Relaxed structures from a DFT study of a free-standing (111) film of 3 cation layers cut from monoclinic (P21/c) HfO2; with 4 × (O replaced by 2 F) on each face per 49 Å² cell

They can include metastable forms, forms that only their symmetry keeps from distorting, and reference structures, such as a clean host or a free molecule. Many lattices were held, and may come from another functional. Learned potentials proposed many of the starting structures, and made any amorphous part.

A film (16 F, 12 Hf and 16 O atoms), relaxed in r2SCAN+rVV10:
44
Lattice="7.2621 0 0 -3.1046 6.6914 0 0 0 23.8" pbc="T T F"
F 4.929 0.722 7.024
F 1.423 1.849 7.15
F 3.999 4.422 7.422
F -0.952 5.869 7.848
F 1.649 5.222 8.342
F -1.024 2.736 8.351
F 7.075 0.29 8.627
Hf 1.739 1.029 8.83
O 3.534 2.06 8.804
Hf 5.053 0.736 8.908
Hf 3.292 4.016 9.128
Hf -0.266 4.42 9.171
O 1.317 3.085 9.593
O 5.125 4.452 9.943
O 0.161 6.501 9.929
F 2.814 5.796 10.385
O 5.603 1.675 10.732
O 1.105 0.895 10.924
O 3.28 3.292 11.254
O -0.095 4.286 11.315
Hf 1.393 2.807 11.732
Hf 5.221 3.396 11.819
Hf -0.414 6.401 11.981
Hf 6.518 0.298 12.068
O -2.36 5.511 12.485
O 1.527 6.505 12.546
O -0.456 2.21 12.876
O 2.308 1.431 13.067
F 1.993 4.001 13.415
O 4.646 3.296 13.871
O -0.318 5.344 13.857
O 6.594 0.021 14.206
Hf -2.19 5.377 14.629
Hf 1.515 5.781 14.672
Hf 2.859 2.369 14.892
O 4.377 1.046 14.996
Hf 6.173 2.076 14.97
F 0.836 2.816 15.172
F 1.673 0.369 15.448
F 3.158 4.575 15.458
F -1.504 3.928 15.953
F 0.808 5.374 16.378
F 6.489 1.256 16.65
F 2.982 2.383 16.776

A film (16 F, 12 Hf and 16 O atoms), relaxed in r2SCAN+rVV10:
44
Lattice="7.2621 0 0 -3.1046 6.6914 0 0 0 23.6" pbc="T T F"
F 4.568 0.732 7.013
F 1.732 1.922 7.005
F 3.939 4.338 7.347
F -1.012 5.82 7.676
F 1.568 5.168 8.095
F -0.135 0.359 8.201
F -1.005 2.715 8.156
Hf 1.746 0.976 8.642
Hf 5.162 0.676 8.826
F 3.602 2.121 8.779
Hf -0.258 4.39 8.982
Hf 3.229 4.196 9.103
O 1.354 3.053 9.413
O 0.16 6.564 9.713
O 5.156 4.457 9.78
O 2.851 5.908 10.109
O 5.599 1.734 10.536
O 1.093 0.883 10.706
O 3.286 3.287 11.088
O -0.061 4.303 11.118
Hf 1.38 2.789 11.558
Hf 5.235 3.421 11.66
Hf 6.481 0.254 11.82
Hf -0.428 6.402 11.793
O -2.361 5.509 12.3
O 1.491 6.538 12.369
O -0.46 2.209 12.67
O 2.287 1.426 12.879
F 1.986 4.008 13.218
O 4.635 3.29 13.686
O -0.332 5.339 13.664
O 6.573 0 14.007
Hf -2.205 5.376 14.446
Hf 1.502 5.779 14.483
Hf 2.849 2.366 14.713
O 4.364 1.044 14.82
Hf 6.169 2.056 14.76
F 0.827 2.818 14.972
F 1.663 0.371 15.252
F 3.144 4.563 15.272
F -1.51 3.916 15.753
F 0.799 5.374 16.191
F 6.5 1.241 16.441
F 2.952 2.378 16.595
